First-principles data

crystal  space group  system  theory  remark  energy relative to the P321 order [meV/atom]
GeSiO$_{4}$  P3, No. 143  P3 ordering, 50% unlike pairs  LAK  doubtful: it includes the strain energy of another functional's geometry  1.928